DFT results

Cs3RbCo2Cl8 in P-3m1 by r2SCAN+U+rVV10 → maximum spin moment within an atomic sphere 2.57 Bohr magnetons
CaCuAl in Pnma by DFT-r2SCAN → ε2 at 3 eV excluding the intraband (Drude) term 8.0, ε2 at 5 eV excluding the intraband (Drude) term 4.2